1. free-standing 2H-WSe2 monolayer with Cu at the Se site: rev-vdW-DF2 (remark: a lower bound, as the guest's own compounds aren't counted; not checked against measurements) formation energy when neutral (W-rich, with Cu from fcc Cu) 2.70 eV, formation energy when neutral (Se-rich, with Cu from fcc Cu) 3.44 eV
2. free-standing 2H-MoS2 monolayer with Pt at the Mo site: HSE06 (remark: a hybrid suits the metal reservoir poorly; not checked against measurements) formation energy when neutral (from fcc Pt and bcc Mo) 5.09 eV